Calculated properties

r2SCAN+rVV10 predicts that Rb2AsP2 (Fmmm) has a volume of 32.3 Å³ per atom.